DFT-PBEsol gives Li$_2$SnN$_2$ (P$\bar{3}$m1) (under uniaxial strain of +1% in the [0001] direction) a frequency of the lowest Γ-point optical mode (negative values denote imaginary frequencies) of 252.9 cm^-1, a ⟨ε$_∞$⟩ of 6.281, an orientationally averaged refractive index in the long-wavelength limit of 2.506 and a birefringence (n$_e$ − n$_o$) of -0.291.
vdW-DF2 gives KLaNb$_2$O$_6$ (P4/mmm) (remark: doubtful: it includes the strain energy of another functional's geometry) a formation enthalpy of -3.10 eV per atom.
DFT-PBE gives Fe2CoPt2Ir3 (Pmm2) (-3% biaxial strain in the (010) plane) a magnetic moment per atom of 0.97 μ_B/atom.
DFT-PBE gives FeNi$_3$B$_3$ (Cc) an average volume per atom of 8.5 Å³/atom.
DFT (LDA) predicts that ThCN (C2/m) (ε$_{biax}$ = +2% in the (100) plane, all other strains zero) has a theoretical direct band gap of 2.059 eV.
DFT-PBE predicts that TaMo$_2$C$_3$ (P$\bar{6}$m2) has a unit-cell parameter a of 2.960 angstrom, a cell length c of 17.09 angstrom, a crystallographic density D$_x$ of 10.47 g/cc, a mean distance to the closest neighbouring atom of 2.205 angstrom, a minimum first-shell coordination distance d$_{min}$ of Ta of 2.239 angstrom and a longest center-to-vertex distance in the Ta coordination polyhedron of 2.288 angstrom.
DFT-PBE gives La$_4$PdNiO$_8$ (C2/m) (remark: not the ground state) a magnetic moment per atom of 0.09 μ_B/atom.
rigid-ion Morse (force field) gives Zr$_2$TiSiO$_8$ (Cmm2) (remark: without LO-TO splitting) a highest optical phonon frequency at Γ of 987 cm^-1.
DFT-r2SCAN predicts that SnGeSe$_2$ (R$\bar{3}$m) (under uniaxial strain of +3.6% in the [11$\bar{2}$0] direction) has an energy relative to the unstrained structure of 7.315 meV atom⁻¹ and a uniaxial normal stress (compression negative) of 2.639 GPa.
DFT-PBEsol predicts that GeSi$_3$O$_8$ (C2/m) ((100) biaxial strain, ε = +1%) has an average volume per atom of 8.3 Å³/atom.
PET-OMat-S (machine-learned potential) predicts that ScCu$_3$In$_2$O$_6$ (C2/m) ((001) biaxial strain, ε = -0.8%) has an average volume per atom of 13.7 Å³/atom.
DFT-PBEsol predicts that Cu$_2$ZnHfSe$_4$ (I$\bar{4}$) has a harmonic average of the effective mass of holes over crystal directions of 0.647 m_0.